Simulation summary

According to HSE06, a V_O–H complex near the Al2O3/4H-SiC(0001) interface (d = 0.8 Å into a-Al2O3 from interface 1, 4H-SiC(0001) Si face / a-Al2O3) (remark: one site in one model; not checked against measurements) has a binding energy (positive if bound) relative to a free H atom (charge +1 before and after) of 3.84 eV. At the HSE06 level, the H-decorated V_O near the interface between the (001) face of monoclinic HfO2 and amorphous SiO2 (0.2 Å from interface 1 in m-HfO2) (remark: one site in one model; the defect moves or rebonds away from this site; the passivant doesn't stay bonded at the defect; includes a wider rearrangement of the stack; its depth differs with its charge; not checked against measurements) shows a binding energy (positive if bound) relative to a free H atom (charge +2 before and after) of 0.42 eV, a binding energy (positive if bound) relative to a free H atom (Fermi level at the VBM of monoclinic HfO2) of 5.10 eV and a binding energy (positive if bound) relative to a free H atom (Fermi level at mid-gap of monoclinic HfO2) of 2.26 eV.